First-principles data

We ran r²SCAN on YCu2Ni2In intermetallic (space group #44) ((1+1) SL) and found that its mean distance from Cu to its 6 nearest neighbours is 2.500 Å.